Crystal, System, Method, Remark, Result
VSn3S8, "2D form, under an in-plane biaxial strain of +1.5%", GGA-PBEsol, doubtful, "mean in-plane stress, positive in tension 1.281 N/m"
ZrTiSe4, "2D form, under an in-plane biaxial strain of +2%", GGA-PBEsol, -, "mean in-plane stress, positive in tension 1.378 N/m"
NiClI, "2D form, under an in-plane biaxial strain of +1.2%", GGA-PBEsol, -, "mean in-plane stress, positive in tension 0.615 N/m"
VS2, "sheet, -2.4% biaxial strain in its plane", GGA-PBEsol, -, "mean in-plane stress, positive in tension -3.018 N/m; spin polarisation near the Fermi level -12.71 %"